Computed values

Task: estimate the r2SCAN+rVV10 result for 1,2,4-triazole adsorbed on bare Ru(0001) (coverage 0.99 per nm², intact).
Answer: shortest C-Ru bond length between adsorbate and surface 2.27 Å, shortest N-Ru bond length between adsorbate and surface 2.12 Å, largest change in d(C–N) from the free to the adsorbed molecule 0.104 Å, largest adsorption-induced change in N-N bond length 0.104 Å and largest change in d(N–H) from the free to the adsorbed molecule 0.011 Å